First-principles data

Li2Hg2PSb (space group R3m, rhombohedral) (-1.5% strain along [1-100], no Poisson relaxation) was studied in BLYP, where its electronic density of states near the Fermi level (within about 0.2 eV) equals 0.098 states/eV per atom.
La2NiCuGe2 (space group P-6m2) was studied in SOGGA, where its electronic density of states near the Fermi level (within about 0.2 eV) equals 0.681 states/eV per atom.
MgHfNi4 (space group F-43m, cubic) was studied in PBEsol, where its electronic density of states near the Fermi level (within about 0.2 eV) equals 0.694 states/eV per atom, its Voigt–Reuss–Hill shear modulus equals 81.55 GPa, its Young's modulus E in the Hill approximation equals 211.6 GPa, its single-crystal elastic constant C11 equals 256.3 GPa, its single-crystal elastic constant C12 equals 133.2 GPa and its single-crystal elastic constant C44 equals 98.44 GPa.
Ag2CoSiO4 (space group I-42m, tetragonal) was studied in r2SCAN, where its electronic density of states near the Fermi level (within about 0.2 eV) equals 0.091 states/eV per atom, its spin polarization around the Fermi energy equals -87.81 % and its highest spin magnetic moment among all atomic sites equals 2.551 μB.
Within r2SCAN+rVV10, black phosphorus (P) (+1.5% [100]/[001] shear strain) is found to have an electronic density of states near the Fermi level (within about 0.2 eV) of 0.013 states/eV per atom, an E(ε) − E(0) of 0.870 meV/atom and a shear stress τ of 0.942 GPa.
NbMoSi4 (space group C2/m) (at 3 GPa) was studied in MS0, where its electronic density of states near the Fermi level (within about 0.2 eV) equals 0.267 states/eV per atom.
Mo2AlNi (space group Cmmm, orthorhombic) was studied in r2SCAN (remark: doubtful), where its electronic density of states near the Fermi level (within about 0.2 eV) equals 0.553 states/eV per atom.
Within PBEsol, YNbN2 (space group P6_3/mmc, hexagonal) (biaxially strained by +1.5% in the (0001) plane) is found to have an electronic density of states near the Fermi level (within about 0.2 eV) of 0.015 states/eV per atom, an E(ε) − E(0) of 8.616 meV/atom and a half-trace of the in-plane stress tensor (compression negative) of 7.562 GPa.